DFT results

BaCuSn (C2/m)
functional: r²SCAN
a: 13.39 angstrom
b-axis lattice constant: 4.413 angstrom
c lattice constant: 6.219 angstrom
calculated density: 5.917 g/cm^3
⟨dNN⟩: 2.780 angstrom
β angle of the conventional unit cell: 102.5 °

In7AsSb6 (R3m), neutral In vacancy (site 7 of 7), 42-atom cell, from the pure elements
functional: HSE06
remark: doubtful: it includes the strain energy of another functional's geometry
formation enthalpy: 3.4 eV

AgZn4(001) slab (C2/m, monoclinic), 11.0 Å thin film
functional: HSE06
DOS within ~0.2 eV of EF: 0.207 states/eV per atom

MgSc2Zn (P4mm), neutral Zn vacancy, 32-atom cell, from the pure elements
functional: PET-OMat-S (machine-learned potential)
formation enthalpy: 1.2 eV

VO2 (P-1), (100) surface, 9.2 Å film
functional: r²SCAN
EA: 6.0 eV

Al8Cu2Ni3Rh3 (P4/mmm, tetragonal), neutral copper on the rhodium site (Cu_Rh) (site 1 of 3), 32-site supercell
functional: HSEsol
DOS within ~0.4 eV of EF: 0.240 states/eV per atom

Ir2RuSi2 (P-3m1, trigonal), palladium substituting for iridium (Pd_Ir), sublattice concentration 1/12
functional: optB88-vdW
remark: doubtful: it includes the strain energy of another functional's geometry
substitution energy E_sub: -0.1 eV

HfO8Si2Ti(001) slab (Immm, orthorhombic), 9.6 Å thin film
functional: r²SCAN
surface formation energy: 1.4 J/m^2

Al2BaPt(001) slab (Cmcm, orthorhombic), 11.0 Å thin film
functional: HSE06
remark: doubtful: it includes the strain energy of another functional's geometry
surface formation energy: 1.0 J/m^2

Mn2PuSi2(100) slab (I4/mmm, tetragonal), 7.6 Å thin film
functional: PBEsol
DOS within ~0.2 eV of EF: 1.918 states/eV per atom
spin polarization around the Fermi energy: 62.25 %
maximum local spin moment: 4.973 μB

Al6Cu2RuW (Amm2, orthorhombic)
functional: SOGGA
DOS within ~0.2 eV of EF: 0.459 states/eV per atom

Cl2Cs (I4/mmm, tetragonal), strontium substituting for cesium (Sr_Cs), sublattice concentration 1/10
functional: HSE06
a: 4.715 angstrom
c lattice constant: 22.23 angstrom
ΔV_atom/V_atom: -3.955 %